{"compound": "(10-10)-oriented InLa6Sn2 surface", "space_group": "No. 189", "system": "7.5 Å thick", "method": "GGA-PBEsol", "DOS within ~0.2 eV of E_F [states/eV per atom]": 1.527}